monoclinic W2S2SeTe (Cm), 2D sheet, 1 layer | N12-SX | calculated minimum direct energy gap: 2.074 eV